DFT results

According to r2SCAN+U+rVV10, Cs5V2Cl12 (P-1) has a principal component of the electric field gradient at the vanadium site of -4.41 ×10²¹ V/m², a V quadrupolar asymmetry parameter ηQ of 0.38, a modulus of the vanadium nuclear quadrupole coupling e²Qq/h of 5.54 MHz and a highest nuclear quadrupole resonance frequency of vanadium of 1.17 MHz.

According to r2SCAN+U+rVV10, CrH2Cl6 (C2/c) has a Cr 3d PDOS per atom integrated over occupied states of 4.5, a normalized first moment of the occupied Cr 3d projected density of states about the VBM of -2.90 eV, a H 1s PDOS per atom integrated over occupied states of 0.4, a normalized first moment of the occupied H 1s projected density of states about the VBM of -5.25 eV, a Cl 3p PDOS per atom integrated over occupied states of 5.3 and a normalized first moment of the occupied Cl 3p projected density of states about the VBM of -2.12 eV.

According to r2SCAN+rVV10, Cs2AsH (Cmcm) has a H 1s PDOS per atom integrated over occupied states of 1.1 and a normalized first moment of the occupied H 1s projected density of states about the VBM of -6.15 eV.

At the HSE level, EuMnFeCmO6 (F-43m) shows a computed minimum direct band gap of 0.19 eV.

At the r2SCAN with spin–orbit coupling level, BaSrZnF6 (P-31c) shows a valence-band spin splitting Δv of 0.00 meV, a valence-band spin-splitting constant of 0.00 eV Å, a spin splitting ΔCB of 0.00 meV and a spin-splitting coefficient αCB of 0.00 eV Å.

According to HSE, FeGaF6 (R-3) has a largest sphere-integrated Fe moment magnitude of 4.15 Bohr magnetons.

According to r²SCAN, CaSmCuO3Cl (P4/nmm) has an in-plane (ab) electron effective mass of 0.70 m0.

At the r²SCAN level, Y3MnNi8 (R3m) shows a nearest-neighbour spacing d(Ni–Ni) of 2.43 Å, a NN Mn–Ni separation of 2.77 Å and a NN Y–Ni separation of 2.78 Å.